defect chalcopyrite zinc gallium telluride
functional: G₀W₀@r2SCAN (with r2SCAN's spin-orbit coupling added)
computed excess of the least direct gap over the band gap by G0W0 with spin-orbit coupling: 0.14 eV